hydroxylated (0001) surface of α-Al$_2$O$_3$ with a bridging OH density of 15.3 nm⁻², O atom (bonded to H and C) of intact adsorbed CF3COOH, adsorbate coverage of 0.73 per nm²
functional: PBEsol ΔSCF on r²SCAN+rVV10 geometries
remark: its lab check passed, but had no case like this; partly dissociated, with a bond stretched by over 18%
core-level O 1s binding energy (from the vacuum level of the adsorbate-free surface, calibrated to one measured line): 537.15 eV
core-level O 1s binding-energy shift (relative to the substrate's own line): 2.81 eV

low-density non-crystalline InGaZnO$_4$ (mass density 5.24 g/cm³), O atom (of a hydroxyl; neighbours In at 2.14 Å (which has 5 O), In at 2.16 Å (5 O), Zn at 2.26 Å (5 O); H at 0.984 Å; 0.98 Å from the defect) at interstitial H (charge +1; as a hydroxyl; nearest metals In at 2.6 Å, Zn at 2.6 Å, Ga at 2.7 Å, In at 2.8 Å and Zn at 2.8 Å)
functional: LAK with a full core hole on r²SCAN geometries
remark: such values missed their lab check; a learned potential made the glass
shift of the onset of the O K-edge absorption (relative to the same atom without the defect): 2.60 eV
shift of the centroid of the O K-edge absorption (relative to the same atom without the defect): 0.87 eV

pair of neutral Ca and Hf atoms in vacuum, lowest state found, E(AB) − E(A) − E(B)
functional: scalar-relativistic ωB97M-V
remark: not checked against measurements
interaction energy (0.7 Å apart): 602.6 eV
interaction energy (0.8 Å apart): 362.4 eV
interaction energy (0.9 Å apart): 224.2 eV

ZnO:Sc (P63mc, [Sc] = 2.6×10²¹ cm⁻³, 6.25% of Zn sites), neutral dopants in a periodic supercell, undoped r2SCAN lattice parameters, without SOC
functional: LAK on r²SCAN geometries
remark: not checked against measurements
Fermi level above the conduction band edge (undoped host with as many electrons in rigid bands): 1.737 eV
density of states at the Fermi level (undoped host with as many electrons in rigid bands): 3.3e+21 per eV per cm³

Y$_2$Ru$_3$Ge$_5$ (space group Ibam), r2SCAN-optimized geometry with lattice parameters c < a < b
functional: HSE06 + Boltzmann transport with a constant relaxation time
remark: the same calculation in r2SCAN missed its lab check on Hall coefficients for a constant mean free path; this method found a gap on its coarse mesh, which may be false; the mean Hall coefficient's sign depends on the scattering that is assumed; so anisotropic that a polycrystal's value can lie far from the mean
ordinary weak-field Hall coefficient at 295 K (negative if electron-like) (field along a): -18.9 ×10⁻¹⁰ m³/C
ordinary weak-field Hall coefficient at 295 K (negative if electron-like) (field along b): 9.34 ×10⁻¹⁰ m³/C
ordinary weak-field Hall coefficient at 295 K (negative if electron-like) (field along c): 1.82 ×10⁻¹⁰ m³/C
ordinary weak-field Hall coefficient at 295 K (negative if electron-like) (averaged over directions): -2.58 ×10⁻¹⁰ m³/C

pair of neutral Cl and Te atoms in vacuum, lowest-energy electronic state found
functional: scalar-relativistic r²SCAN
energy of the next electron configuration found above the lowest (0.3 Å apart): 0.25 eV
energy of the next electron configuration found above the lowest (0.35 Å apart): 0.66 eV
energy of the next electron configuration found above the lowest (0.4 Å apart): 0.20 eV
energy of the next electron configuration found above the lowest (0.45 Å apart): 0.79 eV
energy of the next electron configuration found above the lowest (0.5 Å apart): 0.44 eV
energy of the next electron configuration found above the lowest (0.7 Å apart): 0.64 eV

amorphous SiO$_2$ film surface carrying 4.1 fluorine atoms per nm², ligand transfer F* + Al(CH3)3 → CH3* + AlF(CH3)2, which hands CH3 to a top Si atom (originally bonded to 3 O and 1 F), in-plane supercell area: 1.45 nm2
functional: transition-state theory on rev-vdW-DF2//r²SCAN+rVV10
remark: r2SCAN+rVV10 missed its lab check on barriers; one patch of a glass that a learned potential made
log10 of the rate of crossing the barrier in s⁻¹ (from the gas at 1 Torr, per free site, 150 °C): -6.1
log10 of the rate of crossing the barrier in s⁻¹ (from the gas at 1 Torr, per free site, 250 °C): -5.1
log10 of the rate of crossing the barrier in s⁻¹ (from the gas at 1 Torr, per free site, 350 °C): -4.4
log10 of the rate constant of crossing the barrier in s⁻¹ (from the adsorbed state, 150 °C): 0.0
log10 of the rate constant of crossing the barrier in s⁻¹ (from the adsorbed state, 250 °C): 2.0
log10 of the rate constant of crossing the barrier in s⁻¹ (from the adsorbed state, 350 °C): 3.4

gas-phase dissociative ionization e⁻ + AlCl(NHtBu) → Al(NHtBu) + Cl⁺ + 2 e⁻
functional: B2GP-PLYP-D3(BJ)//ωB97X-D3(BJ)
remark: not checked against measurements
thermochemical threshold energy at 0 K: 16.24 eV